According to r2SCAN+rVV10, Cu(001) on an In2O3(11−20) (corundum structure) substrate has a spacing of 1.53 Å.
At the r2SCAN+rVV10 with HSE06 band edges level, Bi(0001) on a TiO2(101) (rutile structure) substrate shows an electron barrier of 0.48 eV.
At the r2SCAN with HSE06 band edges level, Ge(110) contacted by PdGe shows an electron barrier of 0.60 eV and a hole barrier of 0.05 eV.
At the r2SCAN+rVV10 level, I-42d AgAlSe2(103) on I-42d AgAlS2(103) shows a work of separation of 1.57 J/m², a shortest distance across of 2.26 Å and an interface dipole of -0.51 eV.
At the DFT-r2SCAN level, a-SiO2/predominantly crystalline HfO2 with an oxide dipole layer of Y (remark: a learned potential made the glass) shows a threshold shift of -0.468 V, an added thickness of 2.574 Å and an energy per cation from its crystalline oxide of -0.048 eV.
At the r2SCAN+rVV10 level, orthorhombic InGaN2(010) [wurtzite (10-10)] with an orthorhombic CaSc2O4(100) overlayer shows a work of separation of 1.01 J/m², a shortest distance across of 1.88 Å and an interface dipole of -1.64 eV.
According to r2SCAN+rVV10, trigonal CaIr2P2(0001) with a cubic Si(111) overlayer has a shortest distance across of 2.28 Å.
According to DFT-r2SCAN, B_Si substitutional defect at the interface between Al(001) and Si(001) (1.69×10¹⁴/cm²) (remark: the contact is strongly strained; a lone dopant may differ; an idealized interface; this method failed its lab check) has an energy relative to the main interface site (in place of Si, in the interior of Si) of 0.54 eV, an energy relative to the main interface site (in place of Si, in the sixth atomic layer of Si) of 0.46 eV, an energy relative to the main interface site (in place of Si, in the third atomic layer of Si) of 0.34 eV, an energy relative to the main interface site (in place of Si, in the second atomic layer of Si) of 0.21 eV, an energy relative to the main interface site (in place of Si, in the first atomic layer of Si) of 0.00 eV and an energy relative to the main interface site (as an interstitial, in the interior of Al) of 0.85 eV.